With DFT (LDA), we obtain for Zr3Co3ZnHg2 (Amm2) (remark: doubtful: it includes the strain energy of another functional's geometry) a formation energy referenced to the P-62m phases of ZrCoZn and ZrCoHg of -17.02 meV per atom.